wurtzite aluminum nitride [P6$_{3}$mc, no. 186], N$_\text{i}$–B$_\text{Al}$ complex, charge -1, atom: N with 1 B at 1.47 Å, 1 N at 1.49 Å and 3 Al at 1.97 to 2.16 Å, part of the defect / r2SCAN ΔSCF (remark: such values missed their lab check) / change in nitrogen 1s binding energy from its perfect-crystal value -0.19 eV / N 1s initial-state CLS vs. defect-free bulk -0.29 eV / final-state contribution to the N 1s core-level shift relative to the perfect crystal 0.10 eV
α-cristobalite-type SiO$_{2}$(101) with 4.9 CH$_{3}$/nm² attached to surface silicon atoms, N atom (in C4H12N2Sn, which has no bond to the surface; bonded to 2 C and Sn; one of 2 alike) of reacted Sn(NMe2)4 (split into C7H21N3Sn (with CH3 from the slab, with no bond to the surface) and C2H6N (on Si)), adsorbed at an areal density of 0.61/nm² / r2SCAN ΔSCF on r2SCAN+rVV10 geometries (remark: not checked against measurements; other products may be lower) / N 1s BE shift vs. N bonded to 2 C and Sn in Sn(NMe2)4(g) -1.38 eV / N 1s XPS binding energy shift due to initial-state effects, relative to N attached to 2 C and Sn in tetrakis(dimethylamino)tin (TDMASn) vapor -0.76 eV / final-state (screening) part of the N 1s shift (relative to N bonded to 2 C and Sn in gaseous Sn(NMe2)4) -0.62 eV